formula	case	theory	remark	result
gas-phase reaction Mo(NEtMe)5 → Mo(NHMe)(NEtMe)4 + C2H4	-	r2SCAN-D4//PBE0-D3(BJ)	not checked against measurements	reaction enthalpy at 298 K 68.5 kJ/mol
the gas-phase ligand exchange Si(CH3)3(N(CH3)2) + BH3 → SiH(CH3)3 + BH2N(CH3)2	-	CCSD(T)//ωB97X-D3(BJ)	not checked against measurements	reaction enthalpy at 298 K -109.7 kJ/mol
gas-phase ligand exchange Cu(Me-amd) + BH3 → CuH + BH2N(C(CH3)(NCH3))(CH3)	Me-amd: N,N'-dimethylacetamidinate	PW6B95-D3(BJ)//ωB97X-D3(BJ)	not checked against measurements	reaction enthalpy at 298 K -109.1 kJ/mol
the gas-phase reaction MoOF4 + SiH(OSiH3)3 → MoH(OSi(OSiH3)3)F4	second reactant: a molecular model of a hydride; surface modeled: silica	PBE0-D3(BJ)//ωB97X-D3(BJ)	not checked against measurements	reaction enthalpy at 298 K 2.9 kJ/mol
ligand-exchange pathway from TiCl4 + Si2H6 to TiHCl3 + SiH3SiH2Cl in the gas phase	-	ωB97M-V//ωB97X-D3(BJ)	not checked against measurements	reaction enthalpy at 298 K 74.5 kJ/mol; Gibbs energy of reaction at 100 °C and 1 bar 62.5 kJ/mol; Gibbs energy of reaction at 200 °C and 1 bar 59.5 kJ/mol; Gibbs energy of reaction at 300 °C and 1 bar 56.4 kJ/mol; Gibbs energy of reaction at 400 °C and 1 bar 53.4 kJ/mol
gas-phase reaction CoCp(CO)2 + Si(NH2)4 → Co(NH2)(CO)2 + Si(NH2)3(cyclo[CHCHCHCHCH])	second reactant: a molecular model of an amino group; surface modeled: silicon nitride	r2SCAN-D4//ωB97X-D3(BJ)	not checked against measurements; a ground state's spin is unsure	reaction enthalpy at 298 K 255.9 kJ/mol
the gas-phase ligand exchange MoH2Cp2 + SiH2Cl2 → MoHCp2Cl + SiH3Cl	-	PBE0-D3(BJ)//ωB97X-D3(BJ)	not checked against measurements	reaction enthalpy at 298 K 34.3 kJ/mol
gas-phase reaction Al(EtCp)(CH3)2 → Al(cyclo[C(CH2)CHCHCHCH])(CH3)2 + CH3	-	rev-vdW-DF2//PBE0-D3(BJ)	not checked against measurements	reaction enthalpy at 298 K 290.6 kJ/mol
the gas-phase reaction MoOF4 + H2 → Mo(O)HF3 + HF	-	ωB97M(2)//PBE0-D3(BJ)	not checked against measurements	reaction enthalpy at 298 K 107.6 kJ/mol
gas-phase reaction AsCl3 + H2O → AsCl2(OH) + HCl	-	ωB97M-V//PBE0-D3(BJ)	not checked against measurements	reaction enthalpy at 298 K 12.6 kJ/mol; Gibbs energy of reaction at 298 K and 1 bar 12 kJ/mol; Gibbs energy of reaction at 500 K and 1 bar 11 kJ/mol; Gibbs energy of reaction at 700 K and 1 bar 10 kJ/mol
gas-phase reaction InCl2(OEt) → InCl2(OH) + C2H4	-	ωB97M-V//PBE0-D3(BJ)	not checked against measurements	reaction enthalpy at 298 K 53.4 kJ/mol; Gibbs energy of reaction at 298 K and 1 bar 7 kJ/mol; Gibbs energy of reaction at 500 K and 1 bar -28 kJ/mol; Gibbs energy of reaction at 700 K and 1 bar -62 kJ/mol
gas-phase reaction NbF4 → NbF3 + F	-	r2SCAN-D4//PBE0-D3(BJ)	not checked against measurements; a ground state's spin is unsure	reaction enthalpy at 298 K 566.4 kJ/mol
gas-phase reaction AlH2(Me-amd) → AlH + HMe-amd	HMe-amd: N,N'-dimethylacetamidine, Me-amd: N,N'-dimethylacetamidinate	ωB97M-V//PBE0-D3(BJ)	not checked against measurements	reaction enthalpy at 298 K 300.6 kJ/mol
gas-phase reaction RuF6 + NH3 → RuF5(NH2) + HF	-	ωB97M(2)//PBE0-D3(BJ)	not checked against measurements; the functionals disagree widely	reaction enthalpy at 298 K -108.0 kJ/mol
insertion SiF4(g) + SiCl2(g) → SiCl2FSiF3(g)	-	ωB97M-V//ωB97X-D3(BJ)	-	reaction enthalpy at 298 K -101.8 kJ/mol; Gibbs energy of reaction at 100 °C and 1 bar -46.4 kJ/mol; Gibbs energy of reaction at 200 °C and 1 bar -30.8 kJ/mol; Gibbs energy of reaction at 300 °C and 1 bar -15.2 kJ/mol; Gibbs energy of reaction at 400 °C and 1 bar 0.3 kJ/mol
gas-phase reaction Se(OMe)2 → SeH(OMe) + HCHO	-	ωB97M(2)//PBE0-D3(BJ)	not checked against measurements	reaction enthalpy at 298 K 43.2 kJ/mol